Simulation summary

RPBE ΔSCF on r2SCAN+rVV10 geometries run on Ru(0001) slab with an ordered (2×2) overlayer of O adatoms in threefold hcp positions (¼ monolayer), Hf atom (bonded to 4 F, and to O of the surface) of intact adsorbed HfF4, adsorbed at a surface density of 0.99 × 10¹⁴ per cm² (remark: not checked against measurements; less sure for a transition metal in a compound) finished: Hf 4f7/2 chemical shift from hafnium bonded to 4 F in the free HfF4 molecule, vacuum-referenced by adding the adsorbate-free surface's work function = -3.46 eV
HISS run on N dangling bond (backed by three Ga) with added F near the interface of Al2O3 on GaN(0001), 1.3 Å from the Al2O3/N-face GaN(000-1) interface (interface 2), on the GaN side (remark: one site in one model; shallow levels aren't counted; a lower structure may be missing; the passivant doesn't stay bonded at the defect; the defect moves or rebonds away from this site) finished: stable charge state at the VBM of GaN = 0.00 e, stable charge state for the Fermi level at the GaN conduction band minimum = -2 e